DFT results

formula; space group; theory; bulk modulus [GPa]
SmZn2Al2; I4/mmm; r²SCAN; 88
FeCoAlB2; Amm2; r²SCAN; 218
Mg6PdAu; I4/mmm; r²SCAN; 56
Rh2AuZn3; Cmmm; r²SCAN; 176
Y4SbAs2Te; P2/m; r²SCAN+rVV10; 76
AgBiSnS4; Imma; r²SCAN+rVV10; 64
La3Ni2In3; C2/m; r²SCAN; 60
Ge3Si13; P1; r²SCAN; 92
Ca3PbI8; R-3m; r²SCAN+rVV10; 14
Ti2In5; P4/mbm; r²SCAN; 80
Y3RhPt2InGe2; Amm2; r²SCAN; 119
C22H18CdN8O8; P-1; r²SCAN+rVV10; 20